Computed values

Within HSE06-D3(BJ)//r2SCAN+rVV10, the ligand transfer F* + Sn(acac)2 → acac* + SnF(acac), which hands acac to a top Zr atom (originally bonded to 6 F) on (100) crystal plane of beta-phase ZrF$_4$, as a surface (in-plane supercell area: 1.54 nm2) (remark: not checked against measurements) is found to have an adsorption energy before reaction (negative if bound) of -1.73 eV, a reaction energy (from the separated reactants to the separated products) of -1.22 eV, a reaction energy (from the separated reactants to the adsorbed products, before desorption) of -2.79 eV, a desorption energy of the gaseous product of 1.57 eV and a reaction energy (from the separated reactants to the separated products, in the surface's lowest form found) of -1.32 eV.
Within ωB97M-V//r2SCAN+rVV10, AlCl3 on the clean diamond(100)-(2×1) surface with symmetric dimers (associative (non-dissociative) adsorption at 0.99 nm⁻²) (remark: the same calculation in r2SCAN+rVV10 missed its lab check; partly dissociated, with a bond stretched by over 18%) is found to have an adsorption energy (against half a free Al2Cl6 molecule) of -1.74 eV.
Within r²SCAN, an In atom (bonded to 6 O; 3.77 Å from the defect) at interstitial H (charge -1; as a hydroxyl; nearest metals Zn at 2.4 Å, Zn at 2.5 Å, Zn at 2.6 Å, In at 2.8 Å and Zn at 3.1 Å) in In-Ga-Zn oxide (amorphous, 1:1:2 metal atomic ratio) (remark: not checked against measurements; a learned potential made the glass; it may ionize in a larger cell; metals trap two of the electrons, and in HSE06 such forms are almost never as stable as charge +1; without the cell's charged background, about 0.2 eV higher per unit of positive charge; with the core hole its sign may differ) is found to have an initial-state In 1s binding-energy shift (relative to its element's mean in the defect-free film) of 0.14 eV and an initial-state In 1s binding-energy shift (relative to the same atom without the defect) of 0.05 eV.
the Σ77 (645)[11-2] symmetric tilt grain boundary in CsCl-type RuAl was studied in GGA-PBEsol (remark: not checked against measurements), where its work of separation equals 4.52 J/m².
Within r2SCAN+rVV10//rev-vdW-DF2, O-precovered Ru(0001) (5.9 O per nm²) with adsorbed RuO$_4$ (periodic surface cell of 1.02 square nanometres) (remark: the same calculation in rev-vdW-DF2 missed its lab check on clean surfaces; a bond is so stretched that an adsorbate may be little more than its pieces; an adsorbed state may be short-lived; a ligand has nearly left the adsorbed molecule; it may split as it lands) is found to have a change in adsorption energy from the clean surface (positive if weaker) of 1.30 eV.
Within DFT-LDA, polar orthorhombic (Pca21) HfO2 with Ni on 9.38% of the cation sites and compensating vacancies on 4.69% of the O sites (stress-free, one quasi-random Hf29Ni3O61 cell, uniform polarization reversal through the tetragonal structure) (remark: not checked against measurements; probably an upper bound; an electronic state is unsure) is found to have a switching barrier of 38.5 meV per formula unit.
Interstitial lutetium in Al$_3$Lu [Pm$\bar{3}$m, #221] (non-split, open-site interstitial, lowest E$_f$ of those found) was studied in RPBE + dilute-defect thermodynamics with r2SCAN vibrations (remark: not checked against measurements), where its log10 of the equilibrium concentration per lattice site at 400 °C (stoichiometric crystal) equals -19.7, its log10 of the equilibrium concentration per lattice site at 400 °C (0.2 at.% excess Al) equals -25.0 and its log10 of the equilibrium concentration per lattice site at 400 °C (0.2 at.% excess Lu) equals -12.7.
Within HISS, near-interfacial V_O in an amorphous HfO$_2$/In$_2$O$_3$ bilayer, both layers amorphous (0.0 Å into the amorphous HfO2 from interface 1, total charge +2, reaction: H in the O vacancy + H on a nearby anion → the vacancy + H2) (remark: one path at one site in one model; not checked against measurements) is found to have a reverse barrier of 0.17 eV.
the reaction Ir(MeCp)* + O* → Ir* + cyclo[C(CH3)(O)CHCHCHCH]* on Ir(111) was studied in optB88-vdW//rev-vdW-DF2 (remark: this method puts whole depositions too far uphill), where its reaction energy (each species adsorbed separately) equals 1.14 eV.
a single gas-phase pair of neutral Te and I atoms (spin-polarized (unrestricted), lowest state found) was studied in scalar-relativistic MP2 (remark: unlike r2SCAN's), where its net number of unpaired spins (0.9 Å apart) equals 3.
Within harmonic transition-state theory on r2SCAN+rVV10//rev-vdW-DF2, the reaction Ni(CH3CH(CH3)NC(CH2)NCH(CH3)CH3)(iPr-amd)* → Ni(iPr-amd)* + CH3CH(CH3)NC(CH2)NCH(CH3)CH3* on Ni/Si-terminated NiSi(111) (iPr-amd: N,N'-diisopropylacetamidinate) (remark: the same calculation in rev-vdW-DF2 missed its lab check on barriers; the barrier may be far too high, as the path may not begin at the reactant's lowest pose) is found to have a log10 of the forward rate constant in s⁻¹ (200 °C) of 5.6, a log10 of the forward rate constant in s⁻¹ (300 °C) of 7.1, a log10 of the forward rate constant in s⁻¹ (400 °C) of 8.1 and a log10 of the backward rate constant in s⁻¹ (300 °C, per site at unit coverages) of -6.9.
Within r2SCAN+rVV10, HfCl4 adsorbed on a full inhibitor layer of butanal (bound by butanal → C4H7O* + ½ H2; 6.1 per nm²) on bare Co(0001) (1.47 nm² cell) (remark: not checked against measurements) is found to have a molecular adsorption energy (negative if bound) of -0.36 eV.
Within rev-vdW-DF2, cyclo[CH(SiCl$_2$)CHCHCHCH]* dissociation to (Cp)* and SiCl$_2$* over the Si-terminated hexagonal MoSi$_2$(10$\bar{1}$1) surface (remark: not checked against measurements) is found to have a reaction energy (each species adsorbed separately) of 0.44 eV.
Within DFT-LDA, Mg-V co-doped wurtzite AlN with 16.7% Mg and 8.33% V on the cation sites (zero stress, one Al$_{36}$Mg$_8$V$_4$N$_{48}$ special quasirandom structure (SQS)) is found to have a static permittivity perpendicular to c (at fixed strain) of 9.68 and a static permittivity along c (at fixed strain) of 11.61.
Within r2SCAN+rVV10, the ligand transfer O* + COF2 → O-COF* + F*, which hands F to a top In atom (originally bonded to 5 O) on bare bixbyite In2O3(111) (1.78 nm² cell) is found to have a length of the new F-In bond in the product of 2.01 Å and a length of the new C-O bond in the product of 1.31 Å.
the gas-phase dissociative ionization e⁻ + ReCl4 → ReCl3 + Cl⁺ + 2 e⁻ was studied in r2SCAN-D4//ωB97X-D3(BJ) (remark: not checked against measurements), where its thermochemical threshold energy at 0 K equals 16.49 eV.